## Ru2Ra3O7 (I4/mmm)
r²SCAN results
bulk modulus: 118 GPa

## CdGa2SnAs4 (I-4)
r2SCAN+rVV10 results
bulk modulus: 66 GPa

## Ti4InN2 (Cmcm)
r²SCAN results
bulk modulus: 177 GPa

## Ga3ZnCa (I4mm)
r²SCAN results
bulk modulus: 64 GPa